r2SCAN predicts that a Ga atom (bonded to 4 O; 3.95 Å from the defect) at interstitial H (charge -1; as H on metal; nearest metals Zn at 1.7 Å, Ga at 1.9 Å, Zn at 2.1 Å, Ga at 2.4 Å and Zn at 2.9 Å) in amorphous oxide with a metal composition of In:Ga:Zn = 1:3:6 (remark: not checked against measurements; a learned potential made the glass; usually not the lowest form at this charge; without the cell's charged background, about 0.2 eV higher per unit of positive charge; with the core hole its sign may differ) has an initial-state contribution to the Ga 1s binding energy shift from the average over Ga atoms in the defect-free film of 0.35 eV and an initial-state ΔBE(Ga 1s) vs. the same atom without the defect of -0.30 eV.
r2SCAN+rVV10 gives the band of the O-H stretch of OH bonded to Si (one mode per cell) at the reacting site after the step O-H* + Hf(OiPr)4 → O-Hf(OiPr)3* + iPrOH on α-cristobalite SiO2(101) surface with 4.9 single silanol groups per nm² (simulation cell of 1.6 nm²) (remark: such values missed their lab check in r2SCAN+rVV10; the product may have lower forms) a harmonic wavenumber of 3812 cm^-1, an anharmonic vibrational frequency in the Morse approximation of 3626 cm^-1 and a vibrational wavenumber in the harmonic approximation with hydrogen exchanged for deuterium of 2776 cm^-1.
r2SCAN+rVV10 gives the band of the umbrella of CH3 bonded to O (mixed with the antisymmetric deformation of CH3 bonded to O; 2 modes per cell) at the reacting site after the step O-H* + SiPh(OMe)3 → O-SiPh(OMe)2* + MeOH on hydroxylated α-Al2O3(0001) surface with 15.3 bridging OH groups per nm² (simulation cell of 1.4 nm²) (remark: the product may have lower forms) a fraction of the band's vibrational character from the assigned motion of 58 %.
r2SCAN-D4//ωB97X-D3(BJ) predicts that the gas-phase dissociative ionization e⁻ + Nb(iPr)F4 → Nb(iPr)F3 + F⁺ + 2 e⁻ (remark: not checked against measurements) has a thermochemical threshold at 0 K of 23.11 eV.
r2SCAN-D4/SMD//B3LYP-D4 gives the aqueous Si(OH)F2-GeH3 + HF reaction (Si–Ge cleavage, SiGe cluster model) (microsolvated by 3 extra waters, 1 mol/L etchant, associative route) (remark: this method missed its lab check; ωB97M-V's barriers for Ge and SiGe are far above those from measured etch rates) a Gibbs free energy of activation ΔG‡ at 25 °C for the greatest climb from the reactants or any previously reached minimum of 65.2 kJ mol⁻¹ and a base-10 logarithm of the per-bond Eyring rate in s⁻¹ at 25 °C and an etchant concentration of 1 mol L⁻¹ of 1.4.
r2SCAN+rVV10 predicts that P42/nmc HfO2 containing 3.12 cation% La, 3.12 cation% Y and compensating vacancies on 1.56% of O sites (fully relaxed Hf30LaYO63 supercell, one special quasi-random structure) (remark: the tetragonal cell is distorted, and is tetragonal only on average) has an average AIM (Bader) charge of La of 2.15 e, an average AIM (Bader) charge of Hf of 2.73 e, an average AIM (Bader) charge of Y of 2.26 e and an average AIM (Bader) charge of O of -1.37 e.
DD-PBE0 on HSE06 geometries predicts that the Ca–Nb complex (CaHf–NbHf) in monoclinic hafnium oxide [P21/c] (charge 0, spin 1/2, about C1 symmetry, nucleus: Hf with 7 O at 2.04 to 2.22 Å, 2.21 Å from the atom with the most spin) (remark: this charge is never the stable one) has a spin-up minus spin-down electron count in the atom's Voronoi cell of -0.011 electrons.
r2SCAN+rVV10 with HSE06 band edges gives Be incorporated on the Mo sublattice (BeMo) in 2H-molybdenum ditelluride [P63/mmc] (remark: not converged with the cell's size; a charge may not be stable) a (-/0) charge transition level above the VBM of 0.64 eV and a (-/0) charge transition level below the CBM of 0.55 eV.